First-principles data

## GaAs, Bi_{Ga} defect, μ_tot(q = +2) = 0 μB, μ_tot(q = +1) = 1 μB
r2SCAN + one-dimensional multiphonon theory with HSE06 coupling results
remark: other routes probably dominate; depends on where the coupling is taken; such values missed their lab check badly, and real capture can be far faster
direct multiphonon capture cross-section at 300 K (hole capture at charge +1): 8.2e-19 cm²

## AlN, vanadium substitutional on aluminum, μ_tot(q = 0) = 2 μB, μ_tot(q = -1) = 3 μB
DD-r2SCAN + one-dimensional multiphonon theory with HSE06 coupling results
remark: other routes probably dominate; such values missed their lab check badly, and real capture can be far faster
direct multiphonon capture cross-section at 300 K (electron capture at charge 0): 3.1e-19 cm²

## GaN, (V_{N}–B_{Ga}) defect complex, total magnetic moment 1 μB for q = +2 and 0 μB for q = +1, metastable configuration at q = +1
DD-r2SCAN + one-dimensional multiphonon theory with HSE06 coupling results
remark: one charge is never the lowest (negative U); from an extrapolated curve; other routes probably dominate; such values missed their lab check badly, and real capture can be far faster
direct multiphonon capture cross-section at 300 K (electron capture at charge +2): 1.5e-20 cm²

## MgO, Ga_{Mg} defect, μ_tot(q = 0) = 1 μB, μ_tot(q = -1) = 0 μB
DD-r2SCAN + one-dimensional multiphonon theory with HSE06 coupling results
remark: one charge is never the lowest (negative U); from an extrapolated curve; near or past the s-wave limit, so it only shows fast capture; such values missed their lab check badly, and real capture can be far faster
direct multiphonon capture cross-section at 300 K (electron capture at charge 0): 1.5e-13 cm²